Simulation summary

crystal  space group  case  method  remark  result
amorphous In-Ga-Zn oxide (In:Ga:Zn = 1:3:2)  -  O atom (neighbours Ga at 1.83 Å (which has 4 O), Ga at 1.85 Å (4 O), Zn at 1.96 Å (4 O)), defect-free, quenched sample 7  HSE06 ΔSCF on r2SCAN geometries  not checked against measurements; a learned potential made the glass  core-level O 1s binding-energy shift (relative to its element's mean in the defect-free film) 0.60 eV
the gas-phase reaction TiCl3(dmp) → TiCl3 + dmp  -  dmp: 3-dimethylaminopropyl  PBE0-D3(BJ)  -  Ti-C distance to the leaving ligand in the reactant 2.091 Å; Ti-N distance to the leaving ligand in the reactant 2.310 Å; total Wiberg-Mayer bond order to the leaving ligand 1.18; Bader charge on the leaving ligand in the reactant -0.25 e; electronic dissociation energy to unrelaxed fragments 377 kJ/mol
InGaZnO4 with an amorphous structure  -  O atom (bonded to 2 In and 1 Ga; 2.80 Å from the defect) at an O vacancy holding one H (charge -1; as H on metal; the missing O was bonded to 2 Ga and 1 Zn; nearest metals In at 2.0 Å, In at 2.1 Å, In at 2.4 Å, Ga at 2.8 Å and Ga at 3.5 Å)  LAK on r2SCAN geometries  such values missed their lab check; a learned potential made the glass; it may ionize in a larger cell; metals trap two of the electrons, and in HSE06 such forms are almost never as stable as charge +1  quadrupole coupling C_Q of ¹⁷O 5.31 MHz
the reaction Al(C2H5)2F* → Al(C2H5)2* + F* on Al/Ir-terminated IrAl(110)  -  -  r2SCAN+rVV10//rev-vdW-DF2  this method puts whole depositions too far uphill  reaction energy (each species adsorbed separately) 1.05 eV
bare (111)-oriented copper surface  -  ordered monolayer of the carboxylic acid C12H22O2 (R-COOH → RCOO* + ½ H2, R = undec-10-enyl), molecular coverage 4.55 nm⁻², 1 per periodic cell  rev-vdW-DF2  not checked against measurements  reaction energy per molecule (from the uncoated surface and the gas, negative if favourable) -1.41 eV; reaction energy per area (from the uncoated surface and the gas, negative if favourable) -6.4 eV/nm²; work function of the uncoated surface 5.06 eV
monoclinic ZrO2  #14  substitutional Ca impurity at the Zr site, lowest-energy structure taken separately for each charge  r²SCAN  a doubtful state; not checked against measurements  relaxation volume (charge 0) 5.3 Å³; slope of the formation energy with tensile biaxial strain in the (001) plane (charge 0) -118 meV/%; slope of the formation energy with tensile strain under uniaxial stress along [100] (charge 0) -42 meV/%
first transition state in the aqueous cleavage of the Si-O bond of Si(NH2)(OH)2-OSiH3 (a cluster model of silicon oxynitride) by HF  -  3 further explicit waters, etchant at 1 mol/L, associative path; at this point: Si-F forms  B3LYP-D4/C-PCM  -  Si-O distance (bond to the leaving group) 1.617 Å; magnitude of the imaginary frequency 88 cm-1; Si-F distance (forming bond) 2.490 Å; angle between the forming bond and the bond to the leaving group 79 degrees
cubic BAs  -  substitutional F impurity at the As site, charge state +1, 1 unpaired electron, off-center F, free-carrier scattering neglected, defect concentration 1×10²⁰ cm⁻³  PBEsol (partly with r2SCAN force constants) + T-matrix and Boltzmann transport  the same calculation in r2SCAN missed its lab check on dopants that give free carriers; leaves out scattering by the defect's spin or reorientation; from a small supercell, whose images affect the defect strongly  reduction of the lattice thermal conductivity at 300 K 93 %; added thermal resistivity at 300 K 11 m K/kW
second transition state in the aqueous cleavage of the Si-N bond of Si(NH2)2F-NHSiH3 (a cluster model of silicon nitride) by F⁻  -  3 further explicit waters, etchant at 1 mol/L, associative path; at this point: 2 H transfers  ωB97M-V/SMD//B3LYP-D4  -  Si-N Wiberg bond order (bond to the leaving group) 0.74; intrinsic atomic orbital charge on the central Si 1.81 e; intrinsic atomic orbital charge on the leaving N -1.18 e
gas-phase reaction In(NMe2)2(OiPr) → In(NMe2)2 + OiPr  -  -  a collision-limit estimate on PBE0-D3(BJ)  not checked against measurements  log10 of an upper bound on the high-pressure rate constant in s⁻¹ (200 °C) -11.4; log10 of an upper bound on the high-pressure rate constant in s⁻¹ (300 °C) -5.9; log10 of an upper bound on the high-pressure rate constant in s⁻¹ (400 °C) -2.0
WO2F* dissociation to WOF* + O* at the (110) surface of tungsten  -  -  rev-vdW-DF2  -  W-O distance in the transition state (breaking bond) 3.09 Å; magnitude of the transition state's imaginary frequency (rigid slab) 172 cm-1; net Bader charge on the adsorbate in the transition state -1.62 e; zero-point correction to the forward barrier -0.01 eV
polar orthorhombic ZrO2 (space group Pca2_1) with 3.12% of the cations replaced by Y and 3.12% by V  -  zero stress, single Zr30YVO64 SQS, single domain, axis 1 ∥ long axis, axis 3 ∥ P (fluorite reference)  LDA  not checked against measurements  elastic constant C11 353 GPa; elastic constant C22 372 GPa; elastic constant C33 361 GPa; elastic constant C23 125 GPa; elastic constant C13 113 GPa; elastic constant C12 140 GPa